compound  theory  remark  activation energy E_a (reference: reactants adsorbed separately) [eV]
step in which adsorbed CH2C(O)O and adsorbed O react to give adsorbed CHC(O)O and adsorbed OH on Ru(10-15)  rev-vdW-DF2  this method missed its lab check  1.52